Calculated properties

Compound, Case, Functional, Remark, Result
substitutional Ru at a site 4.4 Å below the Mo(110) surface, -, rev-vdW-DF2, -, height of Ru above the clean surface's top atoms -4.38 Å; displacement of Ru from the lattice site 0.01 Å; distance from Ru to the nearest Mo 2.74 Å; Bader charge of Ru -0.74 e; largest displacement of a host atom 0.04 Å
MnP-type RhSi(011) slab in which one Rh atom 3.3 Å below the Si-terminated surface is replaced by Ru, axes b < a < c, rev-vdW-DF2, -, height of Ru above the clean surface's top atoms -3.31 Å; displacement of Ru from the lattice site 0.04 Å; distance from Ru to the nearest Si 2.40 Å; distance from Ru to the nearest Rh 2.86 Å; Bader charge of Ru -0.70 e; largest displacement of a host atom 0.11 Å
Ru substituting for one Si atom in the topmost atomic layer of Si-terminated C54 TiSi₂(111), axes a < b < c, rev-vdW-DF2, the clean surface is partly reconstructed, height of Ru above the clean surface's top atoms -0.18 Å; displacement of Ru from the lattice site 0.19 Å; distance from Ru to the nearest Si 2.27 Å; distance from Ru to the nearest Ti 2.48 Å; Bader charge of Ru -1.14 e; largest displacement of a host atom 0.22 Å
Ru in place of one Si atom in the top plane of the Ni/Si-terminated NiSi(111) surface, "axes b < a < c, Ru relaxes off the site", rev-vdW-DF2, "a whole plane shifted sideways, so it may depend on the slab's size; metastable, as a structure with a displaced host atom lies lower", height of Ru above the clean surface's top atoms -0.15 Å; displacement of Ru from the lattice site 0.82 Å; distance from Ru to the nearest Si 2.32 Å; distance from Ru to the nearest Ni 2.46 Å; Bader charge of Ru -0.50 e; largest displacement of a host atom 1.27 Å
Ru_Ti defect 5.1 Å beneath the Si/Ti-terminated (0001) surface of Ti₅Si₃, -, rev-vdW-DF2, -, height of Ru above the clean surface's top atoms -5.10 Å; displacement of Ru from the lattice site 0.22 Å; distance from Ru to the nearest Si 2.47 Å; Bader charge of Ru -0.87 e; largest displacement of a host atom 0.12 Å
"Ru_Si in NbSi₂(10-12) (Si termination, depth 1.9 Å)", -, rev-vdW-DF2, -, height of Ru above the clean surface's top atoms -1.81 Å; displacement of Ru from the lattice site 0.10 Å; distance from Ru to the nearest Si 2.51 Å; distance from Ru to the nearest Nb 2.57 Å; Bader charge of Ru -0.78 e; largest displacement of a host atom 0.17 Å